According to DFT-r2SCAN, Hf5Si3 [I4/mcm] has a bulk modulus of 145 GPa.

According to r²SCAN+rVV10, Zn2BeSe3 [Imm2] has a bulk modulus of 72 GPa.

According to DFT-r2SCAN, KCuO2 (potassium cuprate(III)) [Pmmm] has a G of 32 GPa and a Young's modulus of 82 GPa.

According to r²SCAN with the gap of HSE06, with independent particles, TiSnO3 [R-3] (gap: HSE06, wavelength: 193, period: 100, width: 30, height: 150) has a refractive index n of the film at 193 nm of 1.94 and a film extinction coefficient at 193 nm of 1.32.

At the DFT-r2SCAN level, Cs3In2GaSb12 [C2] shows a net spin moment of 0.00 μ_B/atom.

At the DFT-PBEsol level, Ba2SbO4 [I4/mmm] shows a net spin moment of 0.00 μ_B/atom.

At the DFT-r2SCAN level, TaVRe2 [Fm-3m] shows a second-highest principal plasma energy divided by the highest of 1, a solar-weighted absorptance of a planar surface of 37 %, a visible light transmittance of a film 10 nm thick of 19 %, a LSPR quality factor −ε′/ε″ (λ = 633 nm) of 0.00, a R(633 nm) of 55 % and a 633 nm reflectivity contrast between light polarizations of 0 points.

At the DFT-r2SCAN level, the (11-20) surface of Cs3Mo2N5 [R-3c] shows a surface energy γ of 0.77 J/m2.